Rh3Tl2S2 (R-3m) | r²SCAN+rVV10 | density: 10.06 g/cm³ | cohesive energy: 4.46 eV/atom | states at Fermi level: 0.56 per eV per atom
vacancy-ordered double perovskite Cs2HfI6 | DFT-PBE | density: 4.62 g/cm³ | energy above competing phases: -49 meV/atom | cohesive energy: 3.02 eV/atom
La2SbO2 (I4/mmm, No. 139) | DFT-PBE | density: 6.16 g/cm³ | energy above competing phases: -73 meV/atom | cohesive energy: 6.18 eV/atom | states at Fermi level: 0.18 per eV per atom
CsNiRhTe2 (I-4m2) | DFT-PBE | density: 6.47 g/cm³ | energy above competing phases: 111 meV/atom | cohesive energy: 3.60 eV/atom | states at Fermi level: 1.11 per eV per atom
RbMgFeF6 (Imma, No. 74) | r²SCAN+U | density: 3.41 g/cm³
Pa2Re (P6/mmm, No. 191) | DFT-PBE | density: 17.76 g/cm³ | energy above competing phases: 159 meV/atom | cohesive energy: 7.18 eV/atom | states at Fermi level: 1.74 per eV per atom
Mn4Rh4PdSb (C2/m, No. 12) | r²SCAN+rVV10 | density: 9.75 g/cm³ | cohesive energy: 4.94 eV/atom | states at Fermi level: 0.263 per eV per atom
RbBiMgPdO6 (P312) | DFT (r2SCAN) | density: 5.05 g/cm³ | energy above competing phases: -9 meV/atom | cohesive energy: 3.99 eV/atom
Cs2ScInBr6 (Fm-3m, No. 225) | r²SCAN+rVV10 | density: 4.04 g/cm³ | cohesive energy: 3.51 eV/atom
CaCoFe2O6 (C2, No. 5) | DFT (r2SCAN) | density: 4.24 g/cm³ | energy above competing phases: 75 meV/atom | cohesive energy: 5.14 eV/atom
Rb4Na2Pd3H6 (C2/m, No. 12) | DFT (r2SCAN) | density: 3.77 g/cm³ | energy above competing phases: 37 meV/atom | cohesive energy: 2.36 eV/atom
Sr2NiN2 (I4/mmm, No. 139) | DFT (r2SCAN) | density: 4.79 g/cm³ | energy above competing phases: -75 meV/atom | cohesive energy: 4.29 eV/atom
Gd2NiSi2 (C2/m, No. 12) | DFT (r2SCAN) | density: 7.38 g/cm³ | energy above competing phases: -2 meV/atom | cohesive energy: 5.22 eV/atom | states at Fermi level: 0.46 per eV per atom
LiCa2Cd (Fm-3m, No. 225) | DFT (r2SCAN) | density: 2.85 g/cm³ | energy above competing phases: -3 meV/atom | cohesive energy: 1.91 eV/atom | states at Fermi level: 0.90 per eV per atom
PbSn(BO3)2 (R-3, No. 148) | r²SCAN+U | density: 6.08 g/cm³ | energy above competing phases: -2 meV/atom
Na2MgF4 (P21/c, No. 14) | DFT (r2SCAN) | density: 2.83 g/cm³ | cohesive energy: 4.38 eV/atom
LiBi3O4F2 (Cm, No. 8), treated as non-magnetic | DFT (r2SCAN) | density: 7.89 g/cm³ | cohesive energy: 3.95 eV/atom
CaZn (Fd-3m, No. 227) | DFT (r2SCAN) | density: 3.60 g/cm³ | energy above competing phases: 57 meV/atom | cohesive energy: 1.97 eV/atom | states at Fermi level: 0.80 per eV per atom; vs measured: CaZn (CrB type, Cmcm): density 3.23 g/cm³ (X-ray density, X-ray diffraction)
IrCu3Al4 (Im-3m) | DFT (r2SCAN) | density: 7.79 g/cm³ | energy above competing phases: 59 meV/atom | cohesive energy: 4.57 eV/atom | states at Fermi level: 0.22 per eV per atom
Ag2CO3 (C2/m, No. 12) | optB86b-vdW | density: 6.01 g/cm³ | energy above competing phases: 8 meV/atom; vs measured: Ag2CO3 (monoclinic, P21/m): density 6.077 g/cm³ (293 K)
Cs2HfTe3 (C2/c, No. 15), treated as non-magnetic | DFT-PBE | density: 4.90 g/cm³ | cohesive energy: 3.55 eV/atom
RaMn2Bi2 (Pnma, No. 62) | DFT (r2SCAN) | density: 7.82 g/cm³ | energy above competing phases: 57 meV/atom | cohesive energy: 2.95 eV/atom
Ba2TaMoO6 (P4/mmm, No. 123) | DFT (r2SCAN) | density: 7.83 g/cm³ | cohesive energy: 6.45 eV/atom
Zr2Al3 (Fdd2, No. 43) | DFT (r2SCAN) | density: 4.70 g/cm³ | energy above competing phases: 8 meV/atom | cohesive energy: 5.00 eV/atom | states at Fermi level: 0.49 per eV per atom; vs measured: density 4.7 g/cm³ (X-ray density)